| Crystal | Space group | System | Functional | Remark | Result |
|---|---|---|---|---|---|
| C (carbon) | Fd3̄m | S_C-V_C pair, charge -1, spin 1/2, about D3d symmetry, nucleus: C with 4 C at 1.54 to 1.55 Å, 5.67 Å from the atom with the most spin, mean of 6 alike | r²SCAN on HSE06 geometries | in a test radical the isotropic part was over 25% off the all-electron value | isotropic ¹³C hyperfine coupling a 6.34 MHz; axial ¹³C hyperfine coupling b (A∥ = a + 2b) 0.55 MHz |
| corundum (alumina) | - | C_Al-La_Al pair, charge 0, spin 1/2, about C1 symmetry, nucleus: C with 3 O at 1.34 to 1.42 Å, part of the defect and with the most spin | PBEsol on HSE06 geometries | - | isotropic ¹³C hyperfine coupling a 622 MHz; axial ¹³C hyperfine coupling b (A∥ = a + 2b) 67.5 MHz; net spin on the atom (in its Voronoi cell) 0.640 electrons |